Computed values

When Cs2V4O11 (No. 25) is calculated with r2SCAN, the net magnetic moment μ is 0.0 μB per atom. We ran r2SCAN on RbTlF2 (No. 59) and found that its net magnetic moment μ is 0.0 μB per atom. When strontium metaniobate (No. 12) is calculated with r2SCAN, the net magnetic moment μ is 0.0 μB per atom. We ran r2SCAN on BaCu2Te2 (No. 139) and found that its net magnetic moment μ is 0.0 μB per atom. We ran r2SCAN on Rb3TlPb4O6 (No. 146) and found that its net magnetic moment μ is 0.0 μB per atom. When Ti3Rh4 (No. 148) is calculated with r2SCAN, the net magnetic moment μ is 0.0 μB per atom. We ran r2SCAN+rVV10 on RbAlSiTe4 (C2/c) and found that its net magnetic moment μ is 0.0 μB per atom. We ran r2SCAN on Lu2ScIn (No. 123) and found that its net magnetic moment μ is 0.0 μB per atom. We ran r2SCAN on MgCuGe (F-43m) and found that its net magnetic moment μ is 0.0 μB per atom. When Hg2Zn3(CN)4Cl2 (No. 21) is calculated with r2SCAN+rVV10, the net magnetic moment μ is 0.0 μB per atom. We ran r2SCAN on Th2Al (No. 140) and found that its net magnetic moment μ is 0.0 μB per atom. We ran PBEsol on Li3MgPd2Si2 (No. 160) and found that its net magnetic moment μ is 0.0 μB per atom. We ran r2SCAN on ReGa2Ge (P42/mnm) and found that its net magnetic moment μ is 0.0 μB per atom. When Li12BaGe4 (No. 204) is calculated with r2SCAN (remark: the magnetic order is undecided), the net magnetic moment μ is 0.1 μB per atom. We ran LDA on LuHf2Nb3In2 (P4/mmm) and found that its net magnetic moment μ is 0.0 μB per atom. When Cd2SbP2Br (C2/c) is calculated with r2SCAN+rVV10, the net magnetic moment μ is 0.0 μB per atom.